Computed values

Q: What does r2SCAN+rVV10 with HSE06 band edges give for P-3m1 MgI2(0001) covered by Cmcm BaPdS2(110)?
A: The VBM of BaPdS2 relative to MgI2 is 2.70 eV and the CBM of BaPdS2 relative to MgI2 is -0.235 eV.

Q: What does r2SCAN+rVV10 with HSE06 band edges give for P3121 GeO2(10-11) on F-43m AlSb(110)?
A: The VBM of GeO2 relative to AlSb is -3.60 eV and the CBM of GeO2 relative to AlSb is 0.275 eV.